First-principles data

A (0001)-oriented surface of Ir2In3 [P-3m1] (16.5 Å thick layer) was studied in r2SCAN+SOC, where its electron work function equals 4.4 eV.
Within rev-vdW-DF2, the (10-10) surface of Sc2Ir3Ga [P-3m1] (7.6 Å film) is found to have an electron work function of 4.3 eV.
A (110)-oriented surface of Ti3V2N4 [C2/m] (11.1 Å thick layer) was studied in LDA, where its electron work function equals 3.8 eV.
The (100) surface of Ag5Cu3 [I4mm] (7.9 Å film) was studied in r2SCAN+SOC, where its electron work function equals 4.2 eV.
A (100)-oriented surface of Pd5Au4Ag2 [P-1] (14.3 Å thick layer) was studied in HSE06, where its electron work function equals 5.0 eV.
A 2D sheet of Eu3Bi2S4F4 [I4/mmm] (1 ML) was studied in rVV10, where its electron work function equals 3.4 eV.
Within r2SCAN+D3(BJ), a (100)-oriented surface of NbPd2 [I4/mmm] (8.4 Å thick layer) is found to have an electron work function of 4.4 eV.
A (010)-oriented surface of CuPS [Pnma] (8.8 Å thick layer) was studied in PBEsol+D3, where its electron work function equals 5.0 eV.
A (001)-oriented surface of Pt5PdCu6 [P2/m] (19.5 Å thick layer) was studied in vdW-DF2, where its electron work function equals 5.6 eV.
A (110)-oriented surface of La2RhSn4 [Amm2] (4.8 Å thick layer) was studied in optB88-vdW, where its electron work function equals 3.5 eV.
A (100)-oriented surface of RbCuFCl2 [I4/mcm] (3.6 Å thick layer) was studied in HSE12s, where its electron work function equals 6.2 eV.
A sheet of TaWS3Se was studied in LDA (remark: doubtful), where its electron work function equals 5.8 eV.
A (100)-oriented surface of MgIrZn2 [I-4m2] (5.6 Å thick layer) was studied in PBEsol, where its electron work function equals 4.3 eV.
Bi replacing Zr in a sheet of ordered Hf0.5Zr0.5SSe (25% Bi substitution) was studied in HSE06, where its electron work function equals 6.8 eV.
Within HSE06, a (11-20)-oriented surface of ordered InAs0.4Sb0.6 [R-3m] (8.2 Å thick layer) is found to have an electron work function of 4.6 eV.
A (11-20)-oriented surface of BaLaZn2Si2 [P-3m1] (6.4 Å thick layer) was studied in PBEsol, where its electron work function equals 3.5 eV.
Within r2SCAN, a (10-10)-oriented surface of Ti2ZnAl3 [P6_3/mmc] (8.9 Å thick layer) is found to have an electron work function of 4.2 eV.
Within r2SCAN+SOC, a (110)-oriented surface of TaRu3Si2 [P4/mmm] (8.2 Å thick layer) is found to have an electron work function of 4.8 eV.
A (11-20)-oriented surface of Au3Ag2In [P-6m2] (4.4 Å thick layer) was studied in HSE06 (remark: doubtful), where its electron work function equals 4.7 eV.
The (0001) surface of Ti3W4 [R-3m] (12.7 Å film) was studied in HSE12s, where its electron work function equals 4.5 eV.
Within PBEsol, a (101)-oriented surface of BaIr2B2 [I4/mmm] (7.4 Å thick layer) is found to have an electron work function of 4.3 eV.
A (100)-oriented surface of SrCuGaN [P4/nmm] (3.7 Å thick layer) was studied in HSE06 (remark: doubtful), where its electron work function equals 2.3 eV.
Within PBEsol, a (110)-oriented surface of Ti2Pd3 [Cmcm] (8.9 Å thick layer) is found to have an electron work function of 4.0 eV.
Within HSE06, a (110)-oriented surface of Y8IrZn2 [C2/m] (9.6 Å thick layer) is found to have an electron work function of 3.1 eV.